First-principles data

Within DFT-PBEsol, the band of the bend of OH bonded to two Al (the highest in wavenumber of 3 such; one mode per cell) at the reacting site after the step O-H* + (O)2MoF4* → (O)3MoF3* + HF (earlier: MoF6 binds at O-H and loses F as HF, then the grafted group loses F as HF to another O-H) on OH-terminated α-Al2O3(0001) with 15.3 bridging OH nm⁻² (lateral cell size 1.4 nm²) (remark: not checked against measurements; the product may have lower forms; rough, from few k-points) is found to have an infrared intensity (per cell, summed over both in-plane directions) of 51 km/mol.